Simulation summary

According to optB88-vdW//rev-vdW-DF2, CCCH(O)O(a) → CCCHO(a) + O(a) on the Ir(100) facet (remark: the same calculation in rev-vdW-DF2 missed its lab check) has a reaction barrier measured from the adsorbed reactant of 0.15 eV.
According to rev-vdW-DF2, decomposition of adsorbed CHCHCCH(O)CH2CHCC to adsorbed CHCHCCHO and adsorbed CH2CHCC on the Rh(100) surface (remark: this method missed its lab check) has a reaction barrier measured from the adsorbed reactant of 0.64 eV.
At the r²SCAN+rVV10//rev-vdW-DF2 level, Si3H8* → SiH3SiH2* + SiH3* on the (111) face of NiSi, Ni/Si-terminated, with 8.6 CO nm⁻² preadsorbed (1.16 nm² cell) (remark: the same calculation in rev-vdW-DF2 missed its lab check on clean surfaces' barriers; the surface itself rearranges; the barrier may be too high, as the path starts above the reactants' lowest state; the layer rearranges into a higher form than its reference, and a lower one may exist) shows a reaction barrier measured from the adsorbed reactant of 3.57 eV.
According to RPBE//rev-vdW-DF2, the reaction Mo(C6H6)2* → Mo(C6H6)* + C6H6* on Si-terminated hexagonal MoSi2(10-11) (remark: DFT didn't follow the whole path) has a reaction barrier measured from the adsorbed reactant of 1.45 eV and a transition-state energy referenced to the vapour-phase reactant of 1.24 eV.
According to optB88-vdW//rev-vdW-DF2, the dissociation of Al(N(CH3)2)2(Cp)* into Al(N(CH3)2)(Cp)* and N(CH3)2* on Al/Rh-terminated RhAl(110) (remark: the same calculation in rev-vdW-DF2 missed its lab check; an adsorbate's ring lies on the surface, and has nearly left its metal) has a reaction barrier measured from the adsorbed reactant of 0.55 eV.
According to optB88-vdW//rev-vdW-DF2, the reaction Al(N(CH3)2)3* → Al(N(CH3)2)2* + N(CH3)2* on Al-terminated θ-CuAl2(001) precovered with 2.2 hfac per nm² (1.83 nm² cell, hfac: hexafluoroacetylacetonate) (remark: the same calculation in rev-vdW-DF2 missed its lab check on clean surfaces' barriers; the surface itself rearranges; the layer rearranges into a higher form than its reference, and a lower one may exist; the layer has a lower arrangement that the search missed; the search may have missed a lower arrangement of the layer) has a reaction barrier measured from the adsorbed reactant of 1.68 eV.
At the rev-vdW-DF2 level, the reaction Al(N(CH3)2)3* → Al(N(CH3)2)2* + N(CH3)2* on Al/Sc-terminated Al3Sc(111) precovered with 2.0 acac per nm² (2.03 nm² cell, acac: acetylacetonate) (remark: this method missed its lab check on clean surfaces' barriers; the layer rearranges into a higher form than its reference, and a lower one may exist) shows a reaction barrier measured from the adsorbed reactant of 0.76 eV.
According to r²SCAN+rVV10//rev-vdW-DF2, the reaction Ru(cod)(CO)3* → Ru(cod)(CO)2* + CO* on Ru(0001) precovered with 7.5 CO per nm² (1.59 nm² cell, cod: 1,5-cyclooctadiene) (remark: the same calculation in rev-vdW-DF2 missed its lab check on clean surfaces' barriers; a ligand is bound by another atom than usual) has a reaction barrier measured from the adsorbed reactant of 0.04 eV.
According to rev-vdW-DF2, the reaction Al(CH3CH(CH2)CH3)2(Cp)* → Al(CH3CH(CH2)CH3)(Cp)* + CH3CH(CH2)CH3* on Al/Cu-terminated η2-CuAl(001) (axes b < c < a) (remark: this method missed its lab check; an adsorbate's ring lies on the surface, and has nearly left its metal) has a reaction barrier measured from the adsorbed reactant of 0.16 eV.
At the optB88-vdW//rev-vdW-DF2 level, MoI4* dissociation to MoI3* + I* on C2H5/Mo(110) with 3.6 C2H5 species/nm² (1.12 nm² cell) (remark: the same calculation in rev-vdW-DF2 missed its lab check on clean surfaces' barriers; an adsorbed state may be short-lived; it may split as it lands; the barrier may be too high, as the path starts above the reactants' lowest state; the saddle has no imaginary mode on a rigid slab; the layer rearranges into a higher form than its reference, and a lower one may exist) shows a reaction barrier measured from the adsorbed reactant of 0.22 eV.
At the RPBE//rev-vdW-DF2 level, the reaction SiH3N(CH3)2* → SiH2N(CH3)2* + H* on Si-terminated IrSi(011) (axes b < a < c) precovered with 3.8 N(CH3)2 per nm² (1.57 nm² cell) (remark: the layer rearranges into a higher form than its reference, and a lower one may exist; it may split as it lands; the reactant is unbound in this method, so this means little) shows a reaction barrier measured from the adsorbed reactant of 0.34 eV.
At the optB88-vdW//rev-vdW-DF2 level, CNH2(ads) → NH2(ads) + C(ads) on mixed-terminated (Co/Si) CoSi2(110) (remark: the same calculation in rev-vdW-DF2 missed its lab check) shows a reaction barrier measured from the adsorbed reactant of 1.53 eV.
At the optB88-vdW//rev-vdW-DF2 level, the bond-breaking step that turns adsorbed SiHI2 into adsorbed SiHI plus iodine adatom on Si/Ti-terminated Ti5Si3(0001) (remark: the same calculation in rev-vdW-DF2 missed its lab check; the program warned about an electronic state; further bonds break past the saddle) shows a reaction barrier measured from the adsorbed reactant of 0.84 eV.
According to rev-vdW-DF2, the dissociation of adsorbed CHCHC(C)CHCH into adsorbed CHCHCCHCH and adsorbed carbon on the Si-terminated HfSi(210) surface (axis setting b < c < a) (remark: this method missed its lab check; the surface itself rearranges) has a reaction barrier measured from the adsorbed reactant of 0.80 eV.
At the r²SCAN+rVV10//rev-vdW-DF2 level, the reaction Zr(cyclo[CCHCHCHCH])CpCl2* → ZrCpCl2* + cyclo[CCHCHCHCH]* on Al-terminated D023-ZrAl3(110) (remark: the same calculation in rev-vdW-DF2 missed its lab check) shows a reaction barrier measured from the adsorbed reactant of 0.42 eV.
At the r²SCAN+rVV10//rev-vdW-DF2 level, the reaction Co(tmeda)Cl2* → Co(tmeda)Cl* + Cl* on Co/Si-terminated CoSi(100) precovered with 3.8 I per nm² (1.56 nm² cell, tmeda: tetramethylethylenediamine) (remark: the same calculation in rev-vdW-DF2 missed its lab check on clean surfaces' barriers; the energy of spin polarization is rev-vdW-DF2's; the search may have missed a lower arrangement of the layer; the slab's lower magnetic state isn't used; may be off by tenths of an eV, from the treatment of spin) shows a reaction barrier measured from the adsorbed reactant of 0.53 eV.
At the optB88-vdW//rev-vdW-DF2 level, the reaction Hf(CH3O)(MeCp)2(NH2)* → Hf(CH3O)(MeCp)2* + NH2* on Hf/N-terminated HfN(100) (remark: the same calculation in rev-vdW-DF2 missed its lab check) shows a reaction barrier measured from the adsorbed reactant of 0.75 eV.
At the RPBE//rev-vdW-DF2 level, the reaction Ni(CO)4* → Ni(CO)3* + CO* on Si-terminated NiSi2(111) precovered with 5.2 H per nm² (1.15 nm² cell) (remark: an adsorbed state may be short-lived; the reactant is unbound in this method, so this means little) shows a reaction barrier measured from the adsorbed reactant of 0.95 eV.
At the RPBE//rev-vdW-DF2 level, the surface step Si2H6* → SiH3SiH2* + H* on the Ni termination of δ-Ni2Si(100) (cell axes b < a < c) covered beforehand with 2.9 PF3 per nm² (1.05 nm² cell) (remark: the layer rearranges into a higher form than its reference, and a lower one may exist; it may split as it lands) shows a reaction barrier measured from the adsorbed reactant of 0.03 eV.
According to RPBE//rev-vdW-DF2, the surface reaction CH2CHN(CH2)CH2_ads → CH2CHNCH2_ads + CH2_ads on Ni2Al3(10-11), Al termination has a reaction barrier measured from the adsorbed reactant of 1.54 eV.
At the optB88-vdW//rev-vdW-DF2 level, the elementary step TiBr4* → TiBr3* + Br* over the silicon-terminated (021) facet of C49-phase TiSi2 (axis convention a < c < b) (remark: the same calculation in rev-vdW-DF2 missed its lab check; an adsorbed state has a lower form, perhaps behind a barrier; DFT didn't follow the whole path) shows a reaction barrier measured from the adsorbed reactant of 0.07 eV.
According to rev-vdW-DF2, the reaction CHCHN* → C2H2* + N* on Al-terminated NiAl(100) (remark: this method missed its lab check; a much lower path may exist) has a reaction barrier measured from the adsorbed reactant of 1.75 eV.
According to r²SCAN+rVV10//rev-vdW-DF2, decomposition of adsorbed CCHCHCHCCHCHC to adsorbed CHCHCCHCHC and adsorbed CHC on the Pt(111) surface (remark: the same calculation in rev-vdW-DF2 missed its lab check) has a reaction barrier measured from the adsorbed reactant of 1.41 eV.
At the optB88-vdW//rev-vdW-DF2 level, Cl loss from SiHCl3* to give SiHCl2* and Cl* on the Si-terminated (112) facet of tetragonal-phase WSi2 already covered by 8.0 Cl adatoms per nm² (1.24 nm² cell) (remark: the same calculation in rev-vdW-DF2 missed its lab check on clean surfaces' barriers; the surface itself rearranges; the layer rearranges into a lower form than its reference; the layer has a lower arrangement that the search missed; counts from the reactant's rearranged layer; the top may be too high, as its layer is in a higher form than the reactant's; may include a further rebuilding of the surface) shows a reaction barrier measured from the adsorbed reactant of 3.79 eV.